Calculated properties

DFT-PBE gives WRu$_3$O$_8$ (space group Cmmm) a density of states within about 0.4 eV of the Fermi level of 0.512 states/eV per atom.

DFT-PBE gives Sn$_5$Si$_9$ (space group R3m) (uniaxial [11$\bar{2}$0] strain of -2.4%) a density of states within about 0.4 eV of the Fermi level of 0.075 states/eV per atom, an energy relative to the unstrained cell of 4.787 meV/atom and a uniaxial stress, positive in tension of -2.438 GPa.

DFT-r2SCAN predicts that KLuAg$_8$Sb$_4$ (space group C2/m) (1.5 GPa) has a density of states within about 0.4 eV of the Fermi level of 0.167 states/eV per atom.

optB86b-vdW predicts that VMoGe$_4$ (space group P2$_1$/m) (uniaxial [100] strain of -1%) has a density of states within about 0.4 eV of the Fermi level of 0.439 states/eV per atom.

vdW-DF-cx predicts that TaWMoAs$_3$ (space group P$\bar{6}$m2) (lattice parameters set to TaWMoP$_3$ values) has a density of states within about 0.4 eV of the Fermi level of 0.407 states/eV per atom.

DFT-PBE gives NbAl$_5$ (space group P6$_3$22) (remark: doubtful) a density of states within about 0.4 eV of the Fermi level of 0.505 states/eV per atom.

DFT-PBEsol predicts that Li4Mn4PAs3 (space group Amm2) has a density of states within about 0.4 eV of the Fermi level of 0.478 states/eV per atom, a spin polarisation near the Fermi level of 0.21 % and a largest spin moment on one atom of 1.667 μB.

revPBE gives Mg$_3$PdCu$_8$ (space group P$\bar{4}$m2) (strained +2.25% in shear between [100] and [001]) a density of states within about 0.4 eV of the Fermi level of 0.348 states/eV per atom.

DFT-PBE gives Pd5Hg (space group P3m1) (+1% biaxial strain in the (11-20) plane) (remark: doubtful) a density of states within about 0.4 eV of the Fermi level of 1.250 states/eV per atom.

DFT (LDA) gives CoNiSi4 (space group R-3m) a density of states within about 0.4 eV of the Fermi level of 0.222 states/eV per atom.

PBE+rVV10L predicts that Nb4ZrSe9Te (space group P3m1) has a density of states within about 0.4 eV of the Fermi level of 0.511 states/eV per atom.

DFT-PBEsol predicts that Zr$_4$Fe$_6$AlSb (space group P$\bar{3}$m1) (magnetic ordering: ferromagnetic) has a density of states within about 0.4 eV of the Fermi level of 0.690 states/eV per atom, a spin polarisation near the Fermi level of -7.88 % and a largest spin moment on one atom of 1.625 μB.

PBE+D3(BJ) gives Mo3ReS8 (space group No. 187) (-4.5% axial strain in the [1-100] direction) a density of states within about 0.4 eV of the Fermi level of 0.234 states/eV per atom, an energy relative to the unstrained cell of 22.17 meV/atom and a uniaxial stress, positive in tension of -9.648 GPa.

SCAN predicts that B2 AuZn (space group Pm-3m) has a density of states within about 0.4 eV of the Fermi level of 0.230 states/eV per atom.

WC predicts that Ir$_2$AgCuAl$_{12}$ (space group P3m1) has a density of states within about 0.4 eV of the Fermi level of 0.314 states/eV per atom.

DFT-r2SCAN gives NbO2 (space group Pnma) (on the lattice of VO2) a density of states within about 0.4 eV of the Fermi level of 0.259 states/eV per atom.